DFT results

Compound & Space group & Case & Theory & Remark & Result \\
\hline
titanium aluminide & P$\bar{6}$m2 & biaxially strained by -0.8% in the (11$\bar{2}$0) plane & PBEsol & without LO-TO splitting & highest optical phonon frequency at Γ 351 cm-1 \\
PtPdNi2Si4 & Pm & - & PBEsol & - & electronic density of states near the Fermi level (within about 0.2 eV) 0.299 states/eV per atom \\
In$_3$O$_6$Sc & P$\bar{3}$m1 & under uniaxial strain of +0.8% in the [11$\bar{2}$0] direction & PBE & - & lattice parameter a 3.538 Å; c-axis length 12.54 Å; ρ 5.895 g/cm³; average distance from each atom to its closest neighbor 2.141 Å; shortest O–neighbor distance in the first coordination shell 2.049 Å; maximum first-shell bond length around oxygen 2.286 Å \\
Co$_2$Mo & Fd$\bar{3}$m & - & MACE-MPA-0 (machine-learned potential) & - & Voigt–Reuss–Hill shear modulus 91.62 GPa; VRH-averaged elastic modulus E 237.8 GPa; elastic modulus C$_{11}$ 311.7 GPa; elastic modulus C$_{12}$ 138.3 GPa; elastic modulus C$_{44}$ 95.08 GPa \\
BiCsF$_4$ & R$\bar{3}$m & - & LDA & - & θ$_D$ from elastic constants 239.9 K \\
monoclinic copper germanium sulfide & - & biaxially strained by +1% in the (001) plane & CHGNet 0.3.0 (machine-learned potential) & - & strain energy 0.552 meV atom⁻¹; average of the two in-plane principal stresses (tension taken as positive) 0.424 GPa \\
In$_2$N$_5$Sc$_3$ & R$\bar{3}$m & under uniaxial strain of -3.6% in the [0001] direction & PBEsol & - & calculated band-gap energy 1.2 eV \\
h-boron nitride & - & under uniaxial strain of -1.5% in the [1$\bar{1}$00] direction & LDA & - & strain energy 5.370 meV atom⁻¹; uniaxial stress σ (positive in tension) -13.10 GPa \\
Cl$_6$Cs$_2$TiW & P$\bar{3}$m1 & - & PET-MAD-S 1.6 (machine-learned potential) & - & Voigt–Reuss–Hill shear modulus 14.09 GPa; VRH-averaged elastic modulus E 35.15 GPa; elastic modulus C$_{11}$ 28.94 GPa; elastic modulus C$_{12}$ 11.54 GPa; elastic modulus C$_{13}$ 19.63 GPa; elastic modulus C$_{33}$ 75.24 GPa \\
AgHf$_2$IrSn$_2$ & R3m & - & PBE & - & reciprocal of the direction-averaged inverse hole effective mass 0.416 m0 \\
MoS$_3$SeW & P3m1 & - & LDA & - & cell volume per atom 18 A^3/atom \\
Ag$_3$Cu$_3$Sn$_2$ & Pm & under uniaxial strain of +1% in the [001] direction & PET-MAD-S 1.6 (machine-learned potential) & - & strain energy 0.339 meV atom⁻¹; uniaxial stress σ (positive in tension) 0.640 GPa \\